Computed values

Ga₄NPAs₂ (P4̄m2, tetragonal), substitutional Si impurity at the As site, 1 in every 8 substituted
functional: DFT (LDA)
calculated E_LUMO − E_HOMO: 0.000 eV

TaSnS₂Se₂ (P3̄m1, trigonal), neutral missing Se atom, pure-element reservoirs, 24-atom supercell
functional: MACE-MPA-0 (machine-learned potential)
remark: doubtful: it includes the strain energy of another functional's geometry
formation energy E_f: 1.87 eV

Pt2Ag3 (P42/m), (110) surface, 8.9 Å film
functional: DFT-HSE06
density of states within about 0.2 eV of the Fermi energy: 0.413 states/eV per atom

Ag₇Cu₂ (P3̄m1, trigonal)
functional: SevenNet-l3i5 (machine-learned potential)
heat of formation: 0.05 eV/atom

Si₃CN₄ (Pm, monoclinic)
functional: DFT-HSE06
volumetric mass density: 3.002 g/cm³
mean nearest-neighbour (NN) spacing: 1.629 Å
lattice constant a: 4.547 Å
unit-cell parameter b: 2.765 Å
cell parameter along the c axis: 6.702 Å
β (conventional cell): 91.12 degrees

HfRh2Ga (I4/mmm), Ru substituting for Rh, 1 in 16
functional: DFT-r2SCAN
density of states within about 0.4 eV of the Fermi energy: 0.266 states/eV per atom

Mg₃Zn₄S₂Se₅ (R3m, rhombohedral), neutral missing Zn atom (site 1 of 4), supercell of 42 atoms
functional: SOGGA11
remark: doubtful
calculated maximum bandgap in the neighbourhood of the Fermi energy: 1.727 eV

MoCo₃Si₅ (I4̄m2, tetragonal), substitutional Ir impurity at the Co site (next to 8 Si), 1 in every 12 substituted
functional: DFT-r2SCAN
ΔE_sub: -0.36 eV

Zr₂ScRhCu₂Al₃ (Amm2, orthorhombic)
functional: vdW-DF3-opt1
remark: doubtful: it includes the strain energy of another functional's geometry
ΔE_mix vs. P6̄2m Zr₃RhCu₂Al₃ and P6̄2m Sc₃RhCu₂Al₃: 5.840 meV atom⁻¹

CrFe₂Al (P4/mmm, tetragonal)
functional: PBEsol+DMFT
largest lasting magnetic moment of any d shell in the paramagnetic regime: 0.597 Bohr magnetons
largest instantaneous d-electron local moment: 2.072 Bohr magnetons

Ni2AuSn4 (R-3m), W substituting for Sn (10-fold site), 1 in 16
functional: DFT-HSE06
density of states within about 0.4 eV of the Fermi energy: 0.300 states/eV per atom

Ti2S3 (P-31c), neutral S vacancy, 40-atom cell
functional: DFT-HSE06
density of states within about 0.4 eV of the Fermi energy: 0.395 states/eV per atom

Sc2PBi (R3m), (11-20) surface, 7.4 Å film
functional: MS0
remark: doubtful: it includes the strain energy of another functional's geometry
surface formation energy: 1.12 J m⁻²

Sr2OBr2 (Ibam), Cl substituting for O, 1 in 6
functional: DFT-HSE06
calculated maximum bandgap in the neighbourhood of the Fermi energy: 4.591 eV
calculated E_LUMO − E_HOMO: 0.000 eV

MnIr₄ (110) surface (I4/m, tetragonal), 8.5 Å thick layer
functional: HISS
remark: not the ground state
net spin moment: 0.98 Bohr magnetons per atom

Ag₃ZnIn₈, (111) thin film, thickness ≈ 11 Å, Sn substituted for the outermost In
functional: DFT-r2SCAN
E_vac − E_F: 4.36 eV

Zr₇TiCo₄ (C2/m, monoclinic), small pair separation
functional: DFT-HSE06
density of states within about 0.4 eV of the Fermi energy: 0.784 states/eV per atom

In₃GaN₄ (Cm, monoclinic), neutral missing N atom (site 3 of 8), supercell of 32 atoms
functional: DFT-HSE06
calculated maximum bandgap in the neighbourhood of the Fermi energy: 1.653 eV
calculated E_LUMO − E_HOMO: 0.000 eV

RuNi₅ (010) surface (Pmmn, orthorhombic), 11.2 Å thick layer
functional: r2SCAN+rVV10
density of states within about 0.2 eV of the Fermi energy: 0.954 states/eV per atom
spin polarization near the Fermi level: -49.80 %
largest single-site spin moment (m_max): 1.501 Bohr magnetons

SrBi₂O₆ (P6₃/mcm, hexagonal)
functional: DFT-HSE06
calculated direct band gap: 2.828 eV

IrRh2NiAl4 (R-3m), (10-10) surface, 4.8 Å film
functional: MACE-MPA-0 (machine-learned potential)
surface formation energy: 2.02 J m⁻²

ScRhGa₅ (P4/mmm, tetragonal), neutral missing Rh atom, supercell of 28 atoms
functional: DFT-r2SCAN
mean radial shift ⟨Δr⟩ of the defect's first neighbours (negative if inward): -0.122 Å
largest displacement of a host atom: 0.122 Å

BaZn5 (Cmcm), Cd substituting for Zn (site 2 of 3), 1 in 20
functional: DFT-r2SCAN
ΔE_sub: 0.25 eV

SrNiH₆ (R3̄m, rhombohedral), neutral H self-interstitial, pure-element reservoirs, 32-atom supercell
functional: DFT-r2SCAN
formation energy E_f: 1.30 eV

CaYPd₈B₂ (P3̄1m, trigonal)
functional: DFT (LDA)
density of states within about 0.4 eV of the Fermi energy: 0.302 states/eV per atom

Zr₂PdNi₃In₂ (P4̄m2, tetragonal), substitutional Y impurity at the Zr site, 1 in every 8 substituted
functional: DFT-r2SCAN
ΔE_sub: -0.03 eV

RhPtNiAl3 (P4mm), (110) surface, 8.3 Å film
functional: DFT-PBEsol
E_vac − E_F: 4.87 eV

Cd₂HgS₃ (100) surface (Cmc2₁, orthorhombic), 6.2 Å thick layer
functional: DFT-HSE06
surface formation energy: 0.38 J m⁻²

RbNa₂SbO₄ (I4̄2m, tetragonal)
functional: DFT-r2SCAN
calculated direct band gap: 3.435 eV

MgAc₂O₄ (100) surface (I4/mmm, tetragonal), 9.8 Å thick layer
functional: DFT (LDA)
conduction band minimum below the vacuum level: 2.04 eV

Mn₂SnS₄ (Cmmm, orthorhombic)
functional: r2SCAN+rVV10
largest single-site spin moment (m_max): 4.424 Bohr magnetons

Mg2La3Pt2AuIn (Amm2)
functional: DFT-PBEsol
incompressibility: 80 GPa